r2SCAN predicts that Ga3Sc5 (#12) has a mean formation energy of a set of vacancies of 1.91 eV.

r2SCAN predicts that BeNi2 (#139) has a mean formation energy of a set of vacancies of 1.62 eV.

r2SCAN gives TbMn4Al8 (I4/mmm) a mean formation energy of a set of vacancies of 1.84 eV.

r2SCAN predicts that Cu2FeSc8 (#12) has a mean formation energy of a set of vacancies of 1.68 eV.

r2SCAN predicts that AlFe6Ge (#123) has a mean formation energy of a set of vacancies of 1.50 eV.

r2SCAN gives Fe4CoSi (P4/mmm) a mean formation energy of a set of vacancies of 1.28 eV.

r2SCAN gives AlPd8 (#139) a mean formation energy of a set of vacancies of 1.15 eV.

r2SCAN predicts that Pa3Ni4Si4 (Immm) has a mean formation energy of a set of vacancies of 2.37 eV.

r2SCAN gives AlCoNi6 (#123) a mean formation energy of a set of vacancies of 1.59 eV.

r2SCAN predicts that CoNi2AlSi5 (C2/c) has a mean formation energy of a set of vacancies of 1.88 eV.

r2SCAN gives La3Mg4Si4 (#71) a mean formation energy of a set of vacancies of 1.16 eV.

r2SCAN gives Cu3Ga (#59) a mean formation energy of a set of vacancies of 0.86 eV.

r2SCAN predicts that C3TiZr2 (#164) (remark: sensitive to the supercell) has a mean formation energy of a set of vacancies of 3.16 eV.

r2SCAN predicts that Al5Cu6 (#8) has a mean formation energy of a set of vacancies of 0.16 eV.

r2SCAN gives Be2FeNi3 (#123) a mean formation energy of a set of vacancies of 1.75 eV.

r2SCAN predicts that Al9BaFe2 (#191) has a mean formation energy of a set of vacancies of 1.69 eV.

r2SCAN gives Co3CuAl4 (P4/mmm) a mean formation energy of a set of vacancies of 0.94 eV.

r²SCAN+rVV10 gives Bi2Sr (#11) a mean formation energy of a set of vacancies of 0.73 eV.

r2SCAN predicts that ordered Sr0.5Ca0.5Al2 (#216) has a mean formation energy of a set of vacancies of 1.21 eV.

r2SCAN predicts that CuLaNi4 (#187) has a mean formation energy of a set of vacancies of 1.17 eV.

r2SCAN predicts that Al2LaMg4 (#136) has a mean formation energy of a set of vacancies of 1.10 eV.

r2SCAN gives Cu4Ge4Sr3 (#71) a mean formation energy of a set of vacancies of 1.39 eV.

r2SCAN gives Cu4Hf3 (#139) a mean formation energy of a set of vacancies of 1.60 eV.

r2SCAN gives Al5Co6Ta (#65) a mean formation energy of a set of vacancies of 1.53 eV.